{"formula": "tetragonal Fe₂Co₄AlZn", "sg": "P4/nmm", "xc": "SevenNet-l3i5 (machine-learned potential)", "bulk elastic modulus [GPa]": 173}
{"formula": "monoclinic SrCa₃Ru₂Ga₂", "sg": "Cm", "case": "sheared by +1.12% between the [010] and [100] axes", "xc": "HSE06", "theoretical band gap E_g [eV]": 0.0}
{"formula": "orthorhombic SrNi₂Ga₂", "sg": "Fddd", "xc": "PBEsol", "mean density of states in a window of roughly ±0.2 eV centred on E_F [states/eV per atom]": 0.588, "E − E(I4/mmm) [meV per atom]": -16.42}
{"formula": "rhombohedral BaAl₂PbO₆", "sg": "R3̄", "xc": "SevenNet-0 (machine-learned potential)", "E_f [eV atom⁻¹]": -2.3}
{"formula": "BeMg3S4", "sg": "P-43m", "xc": "PET-MAD-S 1.6 (machine-learned potential)", "bulk elastic modulus [GPa]": 67}
{"formula": "cubic CdHfPd₂", "sg": "Fm3̄m", "xc": "SevenNet-0 (machine-learned potential)", "remark": "without LO-TO splitting", "highest optical phonon frequency at Γ [cm-1]": 128}
{"formula": "orthorhombic silver indium sulfide", "sg": "Ama2", "xc": "r2SCAN", "density ρ [g/cm3]": 4.822, "average distance from each atom to its closest neighbor [angstrom]": 2.462, "cell parameter a [angstrom]": 8.280, "unit cell dimension b [angstrom]": 8.287, "unit cell dimension c [angstrom]": 11.51, "measured": "AgInS2 (chalcopyrite, I-42d): density = 5 g/cm³ (X-ray)"}
{"formula": "MgSiAsP", "sg": "C2", "case": "C2 order", "xc": "HSE06", "theoretical band gap E_g [eV]": 1.8}